{"compound": "Ti3CN2(010) slab", "space_group": "No. 63", "system": "12.7 Å thick film", "method": "r2SCAN+rVV10", "density of states within about 0.2 eV of the Fermi level [states/eV per atom]": 0.355}
{"compound": "ordered ZrIn0.5Al0.5", "space_group": "No. 139", "method": "DFT-HSE06", "density of states within about 0.2 eV of the Fermi level [states/eV per atom]": 0.510, "mean Fermi velocity [10⁵ m/s]": 5.744}
{"compound": "Zr3NiCu2Al3", "space_group": "P-62m", "system": "(10-10) surface, 16.9 Å film", "method": "DFT-PBEsol", "density of states within about 0.2 eV of the Fermi level [states/eV per atom]": 0.688}
{"compound": "NiPuC2", "space_group": "No. 38", "method": "DFT-r2SCAN", "density of states within about 0.2 eV of the Fermi level [states/eV per atom]": 0.728, "mean Fermi velocity [10⁵ m/s]": 1.642, "spin polarisation near the Fermi level [%]": 60.41, "largest spin moment on one atom [μB]": 4.681}
{"compound": "W5Ir4Ni", "space_group": "P4/mmm", "method": "r2SCAN+rVV10", "density of states within about 0.2 eV of the Fermi level [states/eV per atom]": 0.515}
{"compound": "CuAg2Co2", "system": "(001) film, about 11 Å thick, orientation given in the ordered crystal's axes, with ruthenium in place of the outermost silver", "method": "DFT-PBEsol", "density of states within about 0.2 eV of the Fermi level [states/eV per atom]": 1.308, "spin polarisation near the Fermi level [%]": -20.90, "largest spin moment on one atom [μB]": 1.735}
{"compound": "VScB4", "system": "(11-20) film, around 8 angstroms thick, outermost scandium swapped out for yttrium", "method": "DFT-HSE06", "density of states within about 0.2 eV of the Fermi level [states/eV per atom]": 0.212}
{"compound": "WB2", "space_group": "No. 166", "method": "r2SCAN+SOC", "density of states within about 0.2 eV of the Fermi level [states/eV per atom]": 0.290}
{"compound": "In2Nb5", "space_group": "No. 12", "method": "vdW-DF3-opt2", "density of states within about 0.2 eV of the Fermi level [states/eV per atom]": 0.925}
{"compound": "Rh2TaMg", "space_group": "No. 139", "method": "DFT-r2SCAN", "density of states within about 0.2 eV of the Fermi level [states/eV per atom]": 0.344, "mean Fermi velocity [10⁵ m/s]": 5.689}
{"compound": "IrNb2S6", "space_group": "No. 12", "system": "sheet, 2 ML", "method": "vdW-DF", "density of states within about 0.2 eV of the Fermi level [states/eV per atom]": 0.172}
{"compound": "Ba3Sr2In4", "space_group": "P-3m1", "system": "(10-11) surface, 18.4 Å film", "method": "DFT-PBEsol", "density of states within about 0.2 eV of the Fermi level [states/eV per atom]": 0.758}
{"compound": "Ru2Mo", "space_group": "No. 194", "method": "rMS-RPBEl", "density of states within about 0.2 eV of the Fermi level [states/eV per atom]": 0.916}
{"compound": "CaVGe3", "space_group": "P63/mmc", "system": "(10-10) surface, 5.3 Å film", "method": "DFT (LDA)", "remark": "doubtful", "density of states within about 0.2 eV of the Fermi level [states/eV per atom]": 0.497}
{"compound": "PbCa(110) slab", "space_group": "No. 123", "system": "20.1 Å thick film", "method": "DFT-PBEsol", "density of states within about 0.2 eV of the Fermi level [states/eV per atom]": 0.482}
{"compound": "Cr3TiTe8", "space_group": "No. 166", "system": "sheet, 2 ML", "method": "r2SCAN+rVV10", "density of states within about 0.2 eV of the Fermi level [states/eV per atom]": 0.335, "spin polarisation near the Fermi level [%]": 37.70, "largest spin moment on one atom [μB]": 3.091}
{"compound": "ScHfAu4", "space_group": "P4/mmm", "method": "DFT-r2SCAN", "density of states within about 0.2 eV of the Fermi level [states/eV per atom]": 0.240}
{"compound": "PtScY(10-10) slab", "space_group": "No. 189", "system": "12.2 Å thick film", "method": "DFT-PBEsol", "density of states within about 0.2 eV of the Fermi level [states/eV per atom]": 1.242}
{"compound": "GaPd2Sr2(100) slab", "space_group": "No. 71", "system": "8.6 Å thick film", "method": "DFT (LDA)", "density of states within about 0.2 eV of the Fermi level [states/eV per atom]": 0.658}
{"compound": "GaNiPdMn(100) slab", "space_group": "No. 119", "system": "7.6 Å thick film", "method": "DFT-HSE06", "density of states within about 0.2 eV of the Fermi level [states/eV per atom]": 0.331, "spin polarisation near the Fermi level [%]": -16.26, "largest spin moment on one atom [μB]": 4.537}
{"compound": "PuBr3", "space_group": "No. 63", "system": "sheet, 2 ML", "method": "rVV10", "remark": "doubtful", "density of states within about 0.2 eV of the Fermi level [states/eV per atom]": 1.374, "spin polarisation near the Fermi level [%]": 100}
{"compound": "Cu3La2Si(10-10) slab", "space_group": "No. 194", "system": "9.5 Å thick film", "method": "r2SCAN+rVV10", "density of states within about 0.2 eV of the Fermi level [states/eV per atom]": 0.567}
{"compound": "Pd3RhSc4(110) slab", "space_group": "No. 123", "system": "4.5 Å thick film", "method": "DFT-HSE06", "density of states within about 0.2 eV of the Fermi level [states/eV per atom]": 0.582}
{"compound": "RuO2", "space_group": "C2/m", "system": "(001) surface, 10.8 Å film", "method": "HSE03", "density of states within about 0.2 eV of the Fermi level [states/eV per atom]": 0.339}
{"compound": "ZrAg5", "space_group": "P4/mmm", "system": "(110) surface, 6.2 Å film", "method": "DFT-r2SCAN", "density of states within about 0.2 eV of the Fermi level [states/eV per atom]": 0.482}
{"compound": "VZr2C(11-20) slab", "space_group": "No. 194", "system": "6.4 Å thick film", "method": "r2SCAN+D3(BJ)-ATM", "remark": "doubtful", "density of states within about 0.2 eV of the Fermi level [states/eV per atom]": 0.597, "spin polarisation near the Fermi level [%]": 26.47, "largest spin moment on one atom [μB]": 2.539}
{"compound": "Ni2SeTe2(001) slab", "space_group": "No. 2", "system": "9.9 Å thick film", "method": "DFT-HSE06", "density of states within about 0.2 eV of the Fermi level [states/eV per atom]": 0.367}
{"compound": "Ni2HfTe3(001) slab", "space_group": "No. 12", "system": "14.2 Å thick film", "method": "DFT (LDA)", "density of states within about 0.2 eV of the Fermi level [states/eV per atom]": 0.922}
{"compound": "RhCr", "space_group": "No. 65", "method": "DFT-HSE06", "density of states within about 0.2 eV of the Fermi level [states/eV per atom]": 0.689, "mean Fermi velocity [10⁵ m/s]": 3.886}
{"compound": "In2Ni6C(111) slab", "space_group": "No. 225", "system": "8.6 Å thick film", "method": "HISS", "density of states within about 0.2 eV of the Fermi level [states/eV per atom]": 0.365}
{"compound": "InHf5", "space_group": "No. 123", "method": "MS-B86bl", "density of states within about 0.2 eV of the Fermi level [states/eV per atom]": 1.153}
{"compound": "GaHf2N(11-20) slab", "space_group": "No. 166", "system": "9.5 Å thick film", "method": "DFT-PBEsol", "density of states within about 0.2 eV of the Fermi level [states/eV per atom]": 0.401}